SevenNet-0 (machine-learned potential) predicts that K3TaNb2O9 in Cm has a lowest optical phonon at the zone centre (negative if imaginary) of 85.98 cm⁻¹.

DFT-PBEsol predicts that wurtzite AlN in P63mc (+2% biaxial strain in the (0001) plane, other dimensions held) has a lowest optical phonon at the zone centre (negative if imaginary) of 240.3 cm⁻¹ and a mean electronic relative permittivity of 4.645. Measurements on unstrained AlN (P63mc) find an electronic permittivity of 4.6.

DFT-PBEsol gives willemite-II Si3N4 in I-43d (at 8 GPa) a lowest optical phonon at the zone centre (negative if imaginary) of 269.9 cm⁻¹ and a mean electronic relative permittivity of 4.687. When Si3N4 (amorphous) at ambient pressure is measured, the electronic permittivity is 4.2.

MACE-MPA-0 (machine-learned potential) predicts that CrFeCo3Cu3 in P-4m2 has a lowest optical phonon at the zone centre (negative if imaginary) of 119.6 cm⁻¹.